crystal & symmetry & case & method & nearest-neighbor Ru-N distance (charge state -2) [Å] & off-centre displacement of the Ru atom at charge -2 [Å] \\
\hline
BN & F-43m & Ru on B's site & DFT-HSE06 & 1.91 & 0.01 \\